Simulation summary

Q: What does PBEsol give for the (010) surface of CoAl7 [C2/m] (7.1 Å film)?
A: The mean NN distance is 2.596 angstrom, the distance between the top and bottom atomic planes of the slab is 5.893 angstrom and the minimum atomic pair distance r_min is 2.401 angstrom.

Q: What does PBEsol give for Zr5C2N3(100) [C2/m, monoclinic] (3.6 Å thick film)?
A: The mean NN distance is 2.135 angstrom, the distance between the top and bottom atomic planes of the slab is 3.023 angstrom and the minimum atomic pair distance r_min is 2.124 angstrom.

Task: estimate the PBE result for orthorhombic copper germanium selenide(010) (17.8 Å thick film).
Answer: mean NN distance 2.389 angstrom, distance between the top and bottom atomic planes of the slab 16.00 angstrom and minimum atomic pair distance r_min 2.351 angstrom

Q: What does PBEsol give for a (110) film of Al (about 7 Å thick, with Ag for the outermost Al)?
A: The mean NN distance is 2.690 angstrom, the thickness d from the bottommost to the topmost atom is 5.365 angstrom and the distance from a substituted site to the nearest host atom in the film is 2.682 angstrom.

Q: What does PBE give for beta-elemental tin(100) (11.9 Å thick film)?
A: The mean NN distance is 3.006 angstrom, the distance between the top and bottom atomic planes of the slab is 8.999 angstrom and the minimum atomic pair distance r_min is 3.006 angstrom.

Task: estimate the PBEsol result for TiGeSi(110) [F222, orthorhombic] (8.4 Å thick film).
Answer: mean NN distance 2.528 angstrom, distance between the top and bottom atomic planes of the slab 7.487 angstrom and minimum atomic pair distance r_min 2.485 angstrom

Q: What does PBE+D3(BJ) give for a sheet of rhombohedral Sb2Se3 [R-3m] (1 layer)?
A: The mean NN distance is 2.828 angstrom, the thickness d from the bottommost to the topmost atom is 6.895 angstrom and the lattice parameter a is 3.997 angstrom.

Q: What does r²SCAN give for WHfO4(010) [Cmmm, orthorhombic] (10.4 Å thick film)?
A: The mean NN distance is 1.981 angstrom, the distance between the top and bottom atomic planes of the slab is 9.401 angstrom and the minimum atomic pair distance r_min is 1.878 angstrom.